When the decomposition of surface-bound CH3CH2OH to surface-bound CH3CHOH and H on Rh(111) with 9.9 coadsorbed F atoms per nm² (periodic surface cell of 1.01 square nanometres) is calculated with harmonic transition-state theory on optB88-vdW//rev-vdW-DF2 (remark: the same calculation in rev-vdW-DF2 missed its lab check on clean surfaces' barriers), the log10 of the forward rate constant in s⁻¹ at 200 °C is 3.0, the log10 of the forward rate constant in s⁻¹ at 300 °C is 4.7 and the log10 of the forward rate constant in s⁻¹ at 400 °C is 5.9.